Calculated properties

According to PBEsol, the (110) surface of gamma-TiAl (P4/mmm) (10.0 Å film) has a D(E) averaged from about 0.2 eV below to about 0.2 eV above E_F of 0.865 states/eV per atom. According to LDA, a nanosheet of hexagonal tantalum(IV) selenide (#194) (4 layers) has a D(E) averaged from about 0.2 eV below to about 0.2 eV above E_F of 0.781 states/eV per atom. At the PBEsol level, the C54 titanium disilicide(001) surface (#70) (8.5 Å film) shows a D(E) averaged from about 0.2 eV below to about 0.2 eV above E_F of 0.776 states/eV per atom. According to rVV10, the hexagonal titanium(IV) carbide(0001) surface (#194) (12.9 Å film) (remark: doubtful) has a D(E) averaged from about 0.2 eV below to about 0.2 eV above E_F of 0.105 states/eV per atom. According to LDA, monoclinic ordered PtGe0.5Si0.5 (#11) has a D(E) averaged from about 0.2 eV below to about 0.2 eV above E_F of 0.248 states/eV per atom. At the revPBE+D3(BJ) level, the orthorhombic Cu2Zn(001) surface (#63) (5.5 Å film) (remark: doubtful) shows a D(E) averaged from about 0.2 eV below to about 0.2 eV above E_F of 0.277 states/eV per atom. At the LDA level, a nanosheet of CdI2-type platinum(IV) selenide (5 layers) (remark: doubtful) shows a D(E) averaged from about 0.2 eV below to about 0.2 eV above E_F of 0.216 states/eV per atom. At the PBEsol level, the (100) surface of AgPt3Au2 (C2) (4.6 Å film) (remark: doubtful) shows a D(E) averaged from about 0.2 eV below to about 0.2 eV above E_F of 0.801 states/eV per atom.